First-principles data

WSeTe (space group #156), biaxially strained by -2.4% in the (0001) plane | rev-vdW-DF2 | energy relative to the unstrained cell 16.43 meV/atom | mean in-plane stress, positive in tension -4.935 GPa
Sr2HfTiO6 (space group #38), -4.5% strain applied along the [010] axis | MACE-MPA-0 (machine-learned potential) | energy relative to the unstrained cell 20.39 meV/atom | uniaxial stress, positive in tension -11.07 GPa
Ta2O5 (space group #65), +3% strain applied along the [001] axis | GGA-PBE (remark: doubtful) | energy relative to the unstrained cell 24.25 meV/atom
WTe2, sheet, in-plane uniaxial ε = +1.6%, ⊥ shortest lattice translation | Stillinger-Weber (force field) | energy relative to the unstrained cell 2.426 meV/atom | uniaxial stress, positive in tension 1.312 N/m
Pb2CdAs2 (space group #36), [100], [001] shear strain component = +3% | PET-OMat-S (machine-learned potential) | energy relative to the unstrained cell 1.144 meV/atom | shear stress 0.404 GPa
AgIn (space group #187), biaxially strained by +4.5% in the (0001) plane | r²SCAN+rVV10 (remark: doubtful) | energy relative to the unstrained cell 22.18 meV/atom
CsCl-type RbBr, +2.25% strain applied along the [110] axis | r²SCAN | energy relative to the unstrained cell 1.115 meV/atom | uniaxial stress, positive in tension 0.469 GPa
Na2O (space group Pnma), +3% uniaxial strain along [100] | DFT-LDA (remark: doubtful: it includes the strain energy of another functional's geometry) | energy relative to the unstrained cell 9.639 meV/atom
double perovskite Ba2ZnMoO6, biaxially strained by -2.25% in the (001) plane | GGA-PBEsol | energy relative to the unstrained cell 8.818 meV/atom | mean in-plane stress, positive in tension -4.933 GPa
Bi3SbS2Te4 (space group #8), [100], [010] shear strain component = +2.25% | PET-OMat-S (machine-learned potential) (remark: doubtful: it relaxed to a cell whose proportions differ from the given one's by over 8%) | energy relative to the unstrained cell -0.022 meV/atom | shear stress 0.009 GPa
Bi4AsO4Br (space group #12), -3% strain applied along the [100] axis | SevenNet-0 (machine-learned potential) | energy relative to the unstrained cell 3.512 meV/atom | uniaxial stress, positive in tension -1.844 GPa
W2MoTe2SSe3, sheet, under an in-plane biaxial strain of +1.5% | Stillinger-Weber (force field) | energy relative to the unstrained cell 5.731 meV/atom | mean in-plane stress, positive in tension 1.820 N/m